First-principles data

Within HSE06 on r2SCAN geometries, an In atom (bonded to 6 O at 2.12 to 2.41 Å) in amorphous In-Ga-Zn oxide (In:Ga:Zn = 5:1:3) (defect-free, quenched sample 3) (remark: such values missed their lab check, which had only other elements; a learned potential made the glass) is found to have a ¹¹⁵In C_Q of 165 MHz.